{"formula": "NiBiO2F", "sg": "Imma", "xc": "r2SCAN+rVV10", "elastic shear modulus [GPa]": 47, "E-modulus [GPa]": 126}
{"formula": "WVC2", "sg": "P6_3/mmc", "case": "NM calculation", "xc": "r2SCAN", "elastic shear modulus [GPa]": 195, "E-modulus [GPa]": 494}